Calculated properties

DFT (r2SCAN) run on Rb2Mg3PaF12 (R-3m) finished: magnetic polarization J = 0.044 T
hybrid DFT (HSE06) run on C8H5NO8U (C2/c) finished: computed band-gap energy = 4.24 eV
r²SCAN+rVV10 run on NpB2O6 (C2) finished: magnetic moment per atom = 0.00 Bohr magnetons per atom
DFT (r2SCAN) run on KBiSnS3 (P2_1/m) finished: r2SCAN band gap without spin-orbit coupling = 1.58 eV
r²SCAN+rVV10 run on BaSrNiGa (R3m) finished: elastic shear modulus = 3.2 GPa, elastic modulus = 9.0 GPa, Poisson's ratio σ = 0.42, crystal density = 4.39 g/cc, bulk modulus under hydrostatic loading = 18.3 GPa, AU = 10
DFT (r2SCAN) run on Ta2NbW (Fm-3m) finished: CIELAB lightness L* = 75, CIE a* = 2, b* = -1, CIE 1976 a,b chroma = 3
hybrid DFT (HSE06) run on Pb3O2(CO3) (Pnma) finished: computed band-gap energy = 3.52 eV
r²SCAN+rVV10 run on ordered AgTe0.5Se1.5 (Cc) finished: average volume per atom = 22.8 Å3/atom